DFT results

According to r²SCAN, an O atom (bonded to 1 In, 1 Ga and 2 Zn; 3.30 Å from the defect) at an O vacancy (charge +2; the missing O was bonded to 3 In and 1 Ga; nearest metals In at 2.2 Å, Ga at 2.4 Å, In at 2.4 Å, In at 2.6 Å and Ga at 3.4 Å) in InGaZnO4 in the amorphous state (remark: such values missed their lab check; a learned potential made the glass) has a ¹⁷O quadrupolar coupling constant C_Q of -3.37 MHz and a quadrupolar asymmetry parameter ηQ of 0.69.
According to HSE06 on r2SCAN geometries, an O atom (bonded to 1 In, 1 Ga and 1 Zn; 3.61 Å from the defect) at interstitial H (charge -1; as H on metal; nearest metals In at 1.7 Å, In at 3.1 Å, In at 3.3 Å, Ga at 3.6 Å and Zn at 3.7 Å) in amorphous In-Ga-Zn oxide (In:Ga:Zn = 3:1:2) (remark: such values missed their lab check; a learned potential made the glass; usually not the lowest form at this charge) has a ¹⁷O quadrupolar coupling constant C_Q of 5.48 MHz.
According to r²SCAN, an O atom (bonded to 1 In, 2 Ga and 1 Zn; 2.53 Å from the defect) at interstitial H (charge +1; as a hydroxyl; nearest metals Zn at 2.4 Å, In at 2.5 Å, Ga at 2.5 Å, Ga at 2.5 Å and Zn at 2.6 Å) in amorphous In-Ga-Zn oxide (In:Ga:Zn = 2:1:2) (remark: such values missed their lab check; a learned potential made the glass) has a ¹⁷O quadrupolar coupling constant C_Q of -3.74 MHz and a quadrupolar asymmetry parameter ηQ of 0.19.
According to LAK on r2SCAN geometries, an O atom (bonded to 1 In, 1 Ga and 1 Zn; 2.95 Å from the defect) at an O vacancy holding one H (charge -1; as H on metal; the missing O was bonded to 2 In and 1 Ga; nearest metals Ga at 1.8 Å, In at 1.8 Å, In at 2.0 Å, Ga at 3.2 Å and Ga at 3.2 Å) in amorphous phase of In-Ga-Zn-O with 1:3:2 cation stoichiometry (remark: such values missed their lab check; a learned potential made the glass; it may ionize in a larger cell; metals trap two of the electrons, and in HSE06 such forms are almost never as stable as charge +1) has a ¹⁷O quadrupolar coupling constant C_Q of 4.30 MHz.
At the HSE06 on r2SCAN geometries level, an O atom (bonded to 2 Ga; 3.03 Å from the defect) at an O vacancy holding two H (charge +2; as one H on metal and a hydroxyl; the missing O was bonded to 4 Ga; nearest metals Ga at 1.8 Å, Ga at 2.1 Å, Ga at 2.2 Å, Ga at 2.4 Å and Ga at 3.3 Å) in Ga2O3 in the amorphous state (remark: such values missed their lab check; a learned potential made the glass) shows a ¹⁷O quadrupolar coupling constant C_Q of -5.76 MHz.
According to HSE06 on r2SCAN geometries, an O atom (bonded to 4 In; 3.19 Å from the defect) at an O vacancy holding one H (charge +1; as H on metal; the missing O was bonded to 1 In, 2 Ga and 1 Zn; nearest metals Ga at 1.8 Å, In at 2.0 Å, Ga at 2.5 Å, Zn at 2.6 Å and Ga at 3.7 Å) in amorphous phase of In-Ga-Zn-O with 1:2:1 cation stoichiometry (remark: such values missed their lab check; a learned potential made the glass) has a ¹⁷O quadrupolar coupling constant C_Q of 1.81 MHz.
At the HSE06 on r2SCAN geometries level, an O atom (bonded to 4 In; to 3 In without the defect; 2.70 Å from the defect) at an O vacancy holding one H (charge +1; as H on metal; the missing O was bonded to 3 In; nearest metals In at 2.0 Å, In at 2.1 Å, In at 2.2 Å, In at 3.7 Å and In at 3.7 Å) in indium gallium oxide (amorphous, 3 In per 1 Ga) (remark: such values missed their lab check; a learned potential made the glass) shows a ¹⁷O quadrupolar coupling constant C_Q of 1.82 MHz.
At the HSE06 on r2SCAN geometries level, an O atom (bonded to 3 In and 1 Ga; 2.99 Å from the defect) at an O vacancy (charge 0; the missing O was bonded to 3 In and 1 Zn; nearest metals Zn at 1.7 Å, In at 2.1 Å, In at 2.1 Å, In at 2.6 Å and In at 3.5 Å) in amorphous phase of In-Ga-Zn-O with 2:1:1 cation stoichiometry (remark: such values missed their lab check; a learned potential made the glass) shows a ¹⁷O quadrupolar coupling constant C_Q of -2.73 MHz.
According to HSE06 on r2SCAN geometries, an O atom (bonded to 3 Ga; 3.17 Å from the defect) at interstitial H (charge +1; as a hydroxyl; nearest metals Ga at 2.3 Å, Ga at 2.5 Å, Ga at 2.5 Å, In at 2.6 Å and Zn at 3.0 Å) in amorphous phase of In-Ga-Zn-O with 2:2:1 cation stoichiometry (remark: such values missed their lab check; a learned potential made the glass) has a ¹⁷O quadrupolar coupling constant C_Q of -2.97 MHz.